{"compound": "(0 0 1) fcc Ni surface", "system": "15.8 Å slab", "method": "WC", "total DOS at the Fermi energy [states/eV per atom]": 1.790, "spin polarization near the Fermi level [%]": -81.45, "maximum atom-resolved spin moment [Bohr magnetons]": 0.762}